1. AgGaSe2O8 (C2/m, monoclinic), -3% biaxial strain in the (001) plane: PBEsol wavenumber of the lowest-lying optical phonon at the Brillouin zone centre (negative if imaginary) 34.88 cm^-1, ε∞ (isotropic average) 3.752, direction-averaged n(0) 1.937
2. Ca2Si (Fm-3m): LDA wavenumber of the lowest-lying optical phonon at the Brillouin zone centre (negative if imaginary) 194.1 cm^-1
3. Ba2CN2Br2 (C2/m, monoclinic), -0.5% biaxial strain in the (001) plane: r²SCAN wavenumber of the lowest-lying optical phonon at the Brillouin zone centre (negative if imaginary) 61.44 cm^-1, ε∞ (isotropic average) 3.188, direction-averaged n(0) 1.786
4. Ni8Ga (I4/mmm, tetragonal): r²SCAN wavenumber of the lowest-lying optical phonon at the Brillouin zone centre (negative if imaginary) 163.4 cm^-1
5. FeAu7 (Fm-3m, cubic): EAM (force field) (remark: not the ground state) wavenumber of the lowest-lying optical phonon at the Brillouin zone centre (negative if imaginary) 53.03 cm^-1
6. InLaAg2 (Fm-3m): WC wavenumber of the lowest-lying optical phonon at the Brillouin zone centre (negative if imaginary) 83.98 cm^-1
7. ReSeTe (Pm, monoclinic): HSE06+D3(BJ) wavenumber of the lowest-lying optical phonon at the Brillouin zone centre (negative if imaginary) 105.7 cm^-1
8. Ta4Si3Ge (C2/m, monoclinic): PET-MAD-S 1.6 (machine-learned potential) wavenumber of the lowest-lying optical phonon at the Brillouin zone centre (negative if imaginary) -98.25 cm^-1